DFT results

When ZrO₂:Nd (Pca2₁, 6.25% cation-site substitution, 1.56% of O sites vacant for charge balance) (biaxially strained (+2%) (001) film, one Zr₃₀Nd₂O₆₃ special quasi-random supercell, monodomain state, direction 1 the long axis and direction 3 the polar axis, with P measured from fluorite) is calculated with DFT (r2SCAN) (remark: not checked against measurements), the elastic stiffness C44 is 73 GPa, the elastic stiffness C55 is 44 GPa and the elastic stiffness C66 is 78 GPa.
We ran DFT-LDA on HfO₂:Sr (Pca2₁, 6.25% cation-site substitution, 3.12% of O sites vacant for charge balance) (biaxially strained (0%) (001) film, one Hf₃₀Sr₂O₆₂ special quasi-random supercell, monodomain state, direction 1 the long axis and direction 3 the polar axis, with P measured from fluorite) (remark: not checked against measurements) and found that its elastic stiffness C44 is 90 GPa, its elastic stiffness C55 is 85 GPa and its elastic stiffness C66 is 115 GPa.
We ran r2SCAN+rVV10 on polar orthorhombic (Pca21) ZrO2 with Gd on 6.25% of the cation sites and compensating vacancies on 1.56% of the O sites (stress-free, one quasi-random Zr30Gd2O63 cell, single domain, axis 1 the long one and 3 along the polarization as counted from fluorite) (remark: not checked against measurements) and found that its elastic stiffness C44 is 75 GPa, its elastic stiffness C55 is 76 GPa and its elastic stiffness C66 is 110 GPa.
When polar orthorhombic (Pca21) Hf0.5Zr0.5O2 with Dy on 6.25% of the cation sites and compensating vacancies on 1.56% of the O sites (stress-free, one quasi-random Hf15Zr15Dy2O63 cell, single domain, axis 1 the long one and 3 along the polarization as counted from fluorite) is calculated with DFT (r2SCAN) (remark: not checked against measurements), the elastic stiffness C44 is 85 GPa, the elastic stiffness C55 is 77 GPa and the elastic stiffness C66 is 113 GPa.
We ran r2SCAN+rVV10 on ZrO₂:Gd (Pca2₁, 6.25% cation-site substitution, 1.56% of O sites vacant for charge balance) (biaxially strained (+1%) (001) film, one Zr₃₀Gd₂O₆₃ special quasi-random supercell, monodomain state, direction 1 the long axis and direction 3 the polar axis, with P measured from fluorite) (remark: not checked against measurements) and found that its elastic stiffness C44 is 75 GPa, its elastic stiffness C55 is 71 GPa and its elastic stiffness C66 is 101 GPa.
When polar orthorhombic (Pca21) Hf0.5Zr0.5O2 with Fe on 12.5% of the cation sites and compensating vacancies on 3.12% of the O sites (stress-free, one quasi-random Hf14Zr14Fe4O62 cell, single domain, axis 1 the long one and 3 along the polarization as counted from fluorite) is calculated with DFT (r2SCAN) (remark: not checked against measurements), the elastic stiffness C44 is 73 GPa, the elastic stiffness C55 is 53 GPa and the elastic stiffness C66 is 86 GPa.
When HfO₂:Sr (Pca2₁, 3.12% cation-site substitution, 1.56% of O sites vacant for charge balance) (biaxially strained (-1%) (001) film, one Hf₃₁SrO₆₃ special quasi-random supercell, monodomain state, direction 1 the long axis and direction 3 the polar axis, with P measured from fluorite) is calculated with DFT-LDA (remark: not checked against measurements), the elastic stiffness C44 is 94 GPa, the elastic stiffness C55 is 98 GPa and the elastic stiffness C66 is 136 GPa.
When Hf₀.₅Zr₀.₅O₂:Sr (Pca2₁, 3.12% cation-site substitution, 1.56% of O sites vacant for charge balance) (biaxially strained (+1%) (001) film, one Zr₁₆Hf₁₅SrO₆₃ special quasi-random supercell, monodomain state, direction 1 the long axis and direction 3 the polar axis, with P measured from fluorite) is calculated with DFT-LDA (remark: not checked against measurements), the elastic stiffness C44 is 86 GPa, the elastic stiffness C55 is 83 GPa and the elastic stiffness C66 is 114 GPa.